Simulation summary

Calculations on (dimethylamino)trimethylsilane adsorbed on amorphous Al₂O₃ surface with an OH density of 7.2 nm⁻² (supercell area of 1.11 nm²) with ωB97M-V//r2SCAN+rVV10 (remark: not checked against measurements; one patch of a glass that a learned potential made; the slab has a lower form) yield an adsorption energy of the intact molecule, negative when bound of -1.30 eV.
Calculations on bis(cyclopentadienyl)dimethylhafnium adsorbed on amorphous HfO2 with 6.7 OH per nm² (1.19 nm² cell) with rev-vdW-DF2//r2SCAN+rVV10 (remark: not checked against measurements; one patch of a glass that a learned potential made) yield an adsorption energy of the intact molecule, negative when bound of -1.01 eV.
Calculations on benzoic acid adsorbed on methyl-functionalized amorphous SiO₂ (model of SiOCH) with 2.8 Si-CH₃/nm² and 1.4 OH/nm² (supercell area of 1.45 nm²) with r2SCAN+rVV10 (remark: not checked against measurements; one patch of a glass that a learned potential made; the slab may have a lower form) yield an adsorption energy of the intact molecule, negative when bound of -0.90 eV.
Calculations on octylphosphonic acid adsorbed on NH₂/NH-terminated amorphous Si₃N₄ (4.3 NH₂/nm², 4.3 NH/nm²) (supercell area of 2.33 nm²) with ωB97M-V//r2SCAN+rVV10 (remark: not checked against measurements; one patch of a glass that a learned potential made; the slab has a lower form) yield an adsorption energy of the intact molecule, negative when bound of -1.81 eV.